As₂CuHf₆ (P31m), neutral antisite Hf on the As sublattice (HfAs), supercell of 27 atoms / DFT-HSE06 / DOS within ~0.4 eV of E_F 0.559 states/eV per atom
AlCNb₂ MAX phase, Sn atom occupying an Al lattice site (SnAl), 5.56% Sn doping / DFT-HSE06 / DOS within ~0.4 eV of E_F 0.289 states/eV per atom
ordered Ta₀.₂₅Nb₀.₇₅Au₂ (Immm) / HSE12s / DOS within ~0.4 eV of E_F 0.239 states/eV per atom / mixing enthalpy with respect to P6/mmm NbAu₂ and P6/mmm TaAu₂ -3.408 meV per atom
IrMg₃Zn₈ (P3m1) / DFT-HSE06 / DOS within ~0.4 eV of E_F 0.229 states/eV per atom
NaSrRu2O6 (Pmc21), neutral Na vacancy, 40-atom cell / DFT-r2SCAN (remark: doubtful) / DOS within ~0.4 eV of E_F 0.295 states/eV per atom / degree of spin polarisation around E_F 17.42 % / total magnetic moment per cell 20.36 Bohr magnetons
Hf₂S₄Se₂Ta (P3̄m1) / TM / DOS within ~0.4 eV of E_F 0.269 states/eV per atom
Pd3S (Cmcm), Sb substituting for Pd (10-fold site), 2.08% Sb / r2SCAN+SOC (remark: doubtful: the average over energy may be far from the value at the Fermi level itself, and can even change the other way) / DOS within ~0.4 eV of E_F 0.503 states/eV per atom
ordered LaPt₂Sn₀.₅Si₁.₅ (C222), Ge atom occupying a Si lattice site (GeSi) (5-fold site), 1 out of 9 / MS-PBEl / DOS within ~0.4 eV of E_F 0.484 states/eV per atom